DFT results

[GGA-PBEsol] Cl2 I1 Li3(100) [#139], thickness t = 9.7 Å (remark: doubtful: the cell's symmetry or starting geometry may have kept it from a lower structure): surface energy = 0.2 J/m²
[MACE-MPA-0 (machine-learned potential)] Au (gold), (311) surface, thickness t = 12.5 Å: surface energy = 0.9 J/m² [experimental value: Au (Fm-3m): mean surface energy = 1.4 J/m² (solid-vapor)]
[GGA-PBEsol] CuIn4 [Ccce], (110) surface, 5.5 Å film: surface energy = 0.5 J/m²
[PET-MAD-S 1.6 (machine-learned potential)] V3B4 [Immm], (100) surface, 4.4 Å film: surface energy = 4.0 J/m²